First-principles data

At the rev-vdW-DF2 level, CH$_{3}$CHCH$_{2}$N(CH$_{3}$)CH$_{3}$* → CH$_{3}$CHCHN(CH$_{3}$)CH$_{3}$* + H* on Al/Cu-terminated θ-CuAl$_{2}$(101) (remark: not checked against measurements) shows a reaction energy (each species adsorbed separately) of 0.45 eV.
At the r²SCAN level, an O vacancy with added F near the interface of Al2O3 on GaN(0001) (1.1 Å into the amorphous Al2O3 from interface 1, the Ga face, (0001), of GaN against Al2O3) (remark: one site in one model; one charge is only metastable; includes a wider rearrangement of the stack; its depth differs with its charge; the same calculation in HSE06 missed its lab check) shows a transition level above valence band of GaN (+1/-1) of 2.67 eV.